First-principles data

* V3MoC4 in I4/mmm: DFT-LDA (remark: doubtful: it includes the strain energy of another functional's geometry) ΔH_f -0.36 eV atom⁻¹
* GaNiY₂ in P4/mmm: DFT (PBEsol) ΔH_f -0.50 eV atom⁻¹
* MgPb₄S₃Se₂ in I4/mmm: PET-OMAD-S (machine-learned potential) ΔH_f -0.67 eV atom⁻¹
* Mo₆P₄Zr in P6̄m2: SevenNet-0 (machine-learned potential) ΔH_f -0.79 eV atom⁻¹
* KZrTe2 in R3m: DFT (PBEsol) ΔH_f -0.98 eV atom⁻¹
* GeSiO4 in Cm, Cm order with 50% unlike pairs: DFT (PBEsol) ΔH_f -2.27 eV atom⁻¹
* CaF₆Te in C2/m: PET-MAD-S 1.6 (machine-learned potential) ΔH_f -2.89 eV atom⁻¹
* Lu₃Si₇ in Cmmm: DFT (PBEsol) ΔH_f -0.50 eV atom⁻¹
* L12 Ga₃Np: optPBE-vdW ΔH_f -0.27 eV atom⁻¹
* Cu6TaVTe8 in P-4m2: DFT (PBEsol) ΔH_f -0.22 eV atom⁻¹
* CsSnTe2 in I4/mcm: optB86b-vdW (remark: doubtful: it includes the strain energy of another functional's geometry) ΔH_f -0.61 eV atom⁻¹
* RuAg2Cu3 in P3m1: r2SCAN-L (remark: doubtful: it includes the strain energy of another functional's geometry) ΔH_f 0.25 eV atom⁻¹
* AgCu₂InPd₂ in P6̄m2: DFT (r2SCAN) ΔH_f -0.14 eV atom⁻¹
* Ge₂Pd₇Si₂ in P3m1: PET-MAD-S 1.6 (machine-learned potential) ΔH_f -0.42 eV atom⁻¹
* F₁₂HfSr₂Zr in C222: PET-MAD-S 1.6 (machine-learned potential) ΔH_f -4.20 eV atom⁻¹
* Nb4Al3 in I4/mmm: PET-OMAD-S (machine-learned potential) ΔH_f -0.14 eV atom⁻¹
* gadolinium cuprate in I4/mmm: N12 (remark: doubtful: it includes the strain energy of another functional's geometry) ΔH_f -2.58 eV atom⁻¹
* Au₅Mn₃ in P4/mmm: PET-OMat-S (machine-learned potential) ΔH_f -0.12 eV atom⁻¹
* Lu6P2SbAs3 in Cm: DFT (PBEsol) ΔH_f -1.41 eV atom⁻¹
* Au₃Cu₄In₂ in C2/m: DFT (r2SCAN) ΔH_f -0.07 eV atom⁻¹
* In2AlPAs2 in P3m1: hybrid DFT (HSE06) ΔH_f -0.42 eV atom⁻¹
* Ba₃Ge₂Sn₂ in Immm: SCAN+rVV10 (remark: doubtful: it includes the strain energy of another functional's geometry) ΔH_f -0.68 eV atom⁻¹
* AuNb₆Pd₃ in Amm2: optB88-vdW ΔH_f -0.25 eV atom⁻¹
* LaN₂Zr in R3̄m: RPA@r2SCAN ΔH_f -1.61 eV atom⁻¹
* STe₅Ti₄ in C2/m: DFT (PBEsol) ΔH_f -0.88 eV atom⁻¹
* Ba₃O₉ScTi₂ in P3̄m1: DFT (PBEsol) ΔH_f -3.17 eV atom⁻¹
* Cl₆KYZn in P312: DFT (PBEsol) ΔH_f -1.88 eV atom⁻¹
* CrNi12Sn3 in P4/mmm: SevenNet-l3i5 (machine-learned potential) ΔH_f -0.17 eV atom⁻¹
* AgAl₃Cu₃ in P1, P1 order with 42% unlike pairs: AM05 (remark: doubtful: it includes the strain energy of another functional's geometry) ΔH_f -0.10 eV atom⁻¹
* Fe6CoPd2Ni3 in P4mm: PET-OMat-S (machine-learned potential) ΔH_f -0.03 eV atom⁻¹
* NaRuFeP2 in F222, F222 order: DFT (r2SCAN) ΔH_f -0.53 eV atom⁻¹
* Al₈As₄Bi₆GaIn in Pm: DFT (PBEsol) ΔH_f -0.04 eV atom⁻¹